Task: estimate the PBE+MBD result for N₂O₄S₄ [P1] (scheme: MBD, parts: molecules).
Answer: average atomic volume from MBD-corrected PBE 18.20 A^3/atom and PBE+MBD lattice energy 119.8 kJ mol⁻¹